DFT-r2SCAN gives Ge(Al)-Zn(Al) in wurtzite aluminum nitride (charge 0) (remark: such values missed their lab check) a N 1s EB(defective) − EB(pristine) in the initial-state picture for an atom 3.4 Å from the defect centre of -0.49 eV.